Computed values

Ga4AlN2Sb3 in R3m by PET-OMat-S (machine-learned potential) (remark: without LO-TO splitting) -> highest zone-center phonon frequency 552 cm⁻¹